Formula	Space group	Case	Method	Magnetic moment [μB per atom]
ScMnNi4	F-43m, #216	-	DFT (PBEsol)	0.9
Fe2MnNi4	Imm2, #44	-	HISS	1.8
Cr3GaC2	P6_3/mmc, #194	under uniaxial strain of +0.5% in the [11-20] direction	DFT (PBEsol)	0.2
Ni6CuAu	P2/m, #10	-	LAK	0.5